methylated a-SiO2 (SiOCH model) with 2.8 Si-CH3 and 1.4 OH per nm², reaction OH* + iPrOH → OiPr* + H2O (iPrOH = isopropanol), 1.45 nm² cell / r2SCAN+rVV10 (remark: one patch of a glass that a learned potential made; the slab may have a lower form) / length of the new Si-O bond in the product: 1.61 Å
hydroxyl-covered α-Al2O3(0001) surface bearing 15.3 bridging OH groups nm⁻², reaction O-H* + SiMe3(NHSiMe3) → O-SiMe3* + SiMe3(NH2) (first ligand exchange), 1.37 nm² cell / r2SCAN+rVV10 / length of the new Si-O bond in the product: 1.67 Å
amorphous HfO2 surface with an OH density of 6.7 nm⁻², reaction O-H* + SiMe3(NMe2) → O-SiMe3* + HNMe2 (first ligand exchange), 1.19 nm² cell / r2SCAN+rVV10 (remark: one patch of a glass that a learned potential made) / length of the new Si-O bond in the product: 1.67 Å
hydroxylated monoclinic ZrO2(-111), with 4.5 bridging OH per nm², reaction O-H* + SiMe3(NMe2) → O-SiMe3* + HNMe2 (first ligand exchange), 1.33 nm² cell / r2SCAN+rVV10 / length of the new Si-O bond in the product: 1.65 Å